Q: What does rev-vdW-DF2 give for RuF adsorbed on Al-terminated RuAl(100) (remark: some starts fell apart, so it may be short-lived)?
A: The minimum bond length from adsorbed-species ruthenium to surface aluminum is 2.47 Å, the shortest ruthenium-ruthenium bond from adsorbate to surface is 3.07 Å and the length of the Ru–F bond in the adsorbed state is 1.90 Å.

Task: estimate the HSE06 on r2SCAN geometries result for an In atom (neighbours O at 2.09, 2.13, 2.20, 2.25, 2.30 and 2.44 Å; nearest metal Zn at 2.88 Å; 3.87 Å from the defect) at an O vacancy (charge +1; the missing O was bonded to 1 In and 3 Zn; nearest metals In at 2.1 Å, Zn at 2.1 Å, Zn at 2.4 Å, Zn at 3.0 Å and Zn at 3.1 Å) in low-density amorphous InGaZnO$_4$ (4.75 g/cm³) (remark: a learned potential made the glass; it may ionize in a larger cell; this form is never the stable one in HSE06).
Answer: s-like net spin within the atom's PAW radius 0.005 electrons, p-projected spin density integrated over the atomic PAW sphere -0.001 electrons and local d spin magnetization in the PAW sphere 0.000 electrons